Within r2SCAN meta-GGA, hexagonal ScRh6SiAs3 (space group P-6m2) is found to have a principal component of the electric field gradient at the arsenic site of -6.09 ×10²¹ V/m², an EFG asymmetry parameter η at the As site of 0.96, an As quadrupolar coupling constant CQ (absolute value) of 45.8 MHz and a highest As NQR frequency of 26.2 MHz.

Within r2SCAN meta-GGA, Sc4Mo2Ga3C3 (space group C2/c) is found to have a principal component of the electric field gradient at the molybdenum site of 5.60 ×10²¹ V/m², an EFG asymmetry parameter η at the Mo site of 0.72, a Mo quadrupolar coupling constant CQ (absolute value) of 2.98 MHz and a highest Mo NQR frequency of 0.825 MHz.